First-principles data

Hf2TiTe6 (C2/m) by r2SCAN+rVV10 → N(E$_F$) with SOC 0.31 per eV per atom
InGeTe (R-3m) by r2SCAN+rVV10 → N(E$_F$) with SOC 0.014 per eV per atom
KPu$_3$Br$_8$ (Pm-3m) by r2SCAN+rVV10 → N(E$_F$) with SOC 1.12 per eV per atom
Hf3ZrN4 (P63/mmc) by r2SCAN → N(E$_F$) with SOC 0.20 per eV per atom, spin-orbit-corrected cohesive energy E$_{coh}$ 7.26 eV atom⁻¹